crystal & symmetry & theory & result \\
\hline
SrRhIrSn2 & P4/nmm & r2SCAN meta-GGA & unscreened free-carrier plasma energy ħω_p 3.43 eV; lowest bare plasma energy over all polarisations 2.18 eV; lowest plasmon energy ħω_pl 12.34 eV; Q$_{LSP}$ (−ε′/ε″) at 633 nm 0.46; solar absorptance at zero transmittance 39 %; daylight transmission at 10 nm thickness 34 % \\
AgZn$_{2}$GaAl & P2$_{1}$/m, no. 11 & r2SCAN meta-GGA & density of states at the Fermi level 0.25 per eV per atom \\